Co at a (10$\bar{1}$2)[1$\bar{2}$10] STGB in hcp Ru, 1.46 solute atoms per nm²
functional: RPBE
remark: the same calculation in r2SCAN missed its lab check
minimum segregation energy over all sites, relative to the most stable bulk Ru site (negative if bound): -0.46 eV